DFT results

DFT-HSE06 run on silver antimony selenide in C2/c, monoclinic finished: calculated band gap = 1.06 eV [experiment: AgSbSe2 (Fm-3m): band gap = 0.58 eV (298 K)]
DFT-r2SCAN run on In5Ru6Nb in Cmmm, orthorhombic finished: imaginary part of the interband dielectric function at 3 eV = 20, imaginary part of the interband dielectric function at 5 eV = 7.8
DFT-r2SCAN run on LaMg3P3 in P63/mmc finished: ∂Eg/∂p = -31.9 meV/GPa, calculated band gap volume deformation potential = 2.05 eV, calculated rate of change of the minimum vertical gap with the natural logarithm of volume = 1.92 eV, hydrostatic bulk modulus = 64.2 GPa
DFT-r2SCAN run on Sn8RhLa2 in P4/mmm, tetragonal finished: La-site Vzz = 1.34 ×10²¹ V/m², electric field gradient asymmetry η at the lanthanum nucleus = 0.00, size of the La NMR quadrupolar coupling CQ = 6.67 MHz, maximum lanthanum nuclear quadrupole resonance (NQR) frequency = 1.43 MHz, Rh-site Vzz = 0.88 ×10²¹ V/m², electric field gradient asymmetry η at the rhodium nucleus = 0.00
r2SCAN+rVV10 shifted to the HSE06 gap run on Pd2Rb3Br7 in I4/mmm, tetragonal finished: refractive index at 589 nm (E ⊥ c) = 2.74, RI at 589 nm (along c) = 2.25
DFT-r2SCAN run on SnCuPdY in F-43m, cubic finished: DOS at the Fermi level (SOC included) = 0.32 per eV per atom
r2SCAN+U run on UK3I2Br6 in C2/m, monoclinic finished: volume = 41.9 Å3/atom
DFT-r2SCAN run on LaAsO in P21/m finished: mean atoms-in-molecules (AIM) charge on La = 2.00 e, mean atoms-in-molecules (AIM) charge on As = -0.64 e, mean atoms-in-molecules (AIM) charge on O = -1.36 e
DFT-r2SCAN run on Pt2NaSe3 in P-3m1, trigonal finished: mean atoms-in-molecules (AIM) charge on Na = 0.86 e, mean atoms-in-molecules (AIM) charge on Pt = -0.05 e, mean atoms-in-molecules (AIM) charge on Se = -0.25 e
DFT-r2SCAN run on Sn4Pt4Ca3 in I-43m, cubic finished: σ_abs/V for a small spherical nanoparticle in water at λ = 400–700 nm = 19 μm²/μm³, σ_abs/V for a small spherical nanoparticle in water at λ = 700–1350 nm = 5.7 μm²/μm³
DFT-r2SCAN run on Pd2TaTi in P4/mmm, tetragonal finished: wavelength of the reflectance dip = 420 nm, reflectance at the dip = 43 %
DFT-r2SCAN run on Sr2ZrF8 in I-42m finished: size of the Zr NMR quadrupolar coupling CQ = 37.4 MHz, maximum zirconium nuclear quadrupole resonance (NQR) frequency = 11.2 MHz